DFT results

## L10 PdZn
r2SCAN results
theoretical density: 10.25 g/cc
energy relative to competing phases: -69 meV per atom
E_coh: 3.38 eV per atom
density of states at the Fermi level: 0.20 per eV per atom

## Na₂BaW₂O₈ (space group R3̄, no. 148)
HSE06 results
computed minimum vertical gap between the valence and conduction bands: 6.85 eV
computed fundamental gap including spin–orbit effects: 6.65 eV

## K₄BaZn₆P₆ (space group P312, no. 149)
r2SCAN results
total magnetic moment per atom: 0.00 μ_B/atom

## Ge₂Si₂BrCl (space group P3̄m1, no. 164), temperature: 300, bands: hse06, carriers: electrons, doping: 19
derived from HSE06 and from r²SCAN's bands fitted to HSE06's (with spin-orbit coupling) results
computed fundamental gap including spin–orbit effects: 1.23 eV

## MgNiMnF6 (space group Pna21), (012) surface
r²SCAN+U results
specific surface energy: 0.76 J/m²

## Ga₂Ge₂O₇ (space group C2/m, no. 12)
HSE06 results
computed band gap E_g: 4.48 eV

## HfZrBe₄ (space group P6/mmm, no. 191)
PBEsol results
computed band gap E_g: 0.00 eV

## Ra2HgSn (space group Fm-3m), temperature: 600, bands: hse06, carriers: holes, doping: 19
AMSET without the carriers' screening of phonons (r²SCAN's bands fitted to HSE06's, with spin-orbit coupling) results
POP share of the total hole scattering rate at 600 K (pure crystal): 82 %
Fröhlich scattering rate for holes in the pristine material at 600 K: 57.2 per ps
σ (p = 10¹⁹ cm⁻³, 600 K, AMSET): 344 S/cm
AMSET-predicted Seebeck coefficient α at n_h = 10¹⁹ cm⁻³ and T = 600 K: -198 μV/K